Computed values

Calculations on TiTaMnRu (space group P4mm, No. 99) with r²SCAN yield a ρ × λ (worst axis) of 27.4 ×10⁻¹⁶ Ω m².

Calculations on AuSb (space group Cmcm, No. 63) with r²SCAN+rVV10 yield a ρ × λ (worst axis) of 24.8 ×10⁻¹⁶ Ω m².

With r²SCAN, we obtain for ordered LaMg<sub>1.5</sub>Zn<sub>0.5</sub> (space group R-3m, No. 166) a ρ × λ (worst axis) of 19.0 ×10⁻¹⁶ Ω m².

With r²SCAN, we obtain for CaAu4In (space group Cmcm) a ρ × λ (worst axis) of 21.3 ×10⁻¹⁶ Ω m².

With r²SCAN, we obtain for ZrTiZnAl (space group P4mm, No. 99) a ρ × λ (worst axis) of 29.4 ×10⁻¹⁶ Ω m² and a transport spin polarisation of 6 %.

With r²SCAN, we obtain for HfZr<sub>2</sub>Pd<sub>4</sub>Sb<sub>4</sub> (space group Pm, No. 6) a ρ × λ (worst axis) of 189 ×10⁻¹⁶ Ω m².

Calculations on CaGaP (space group Pnma, No. 62) with r²SCAN yield a ρ × λ (worst axis) of 351 ×10⁻¹⁶ Ω m².

With r²SCAN, we obtain for Ti<sub>5</sub>WIr<sub>4</sub> (space group P4/mmm, No. 123) a ρ × λ (worst axis) of 42.4 ×10⁻¹⁶ Ω m².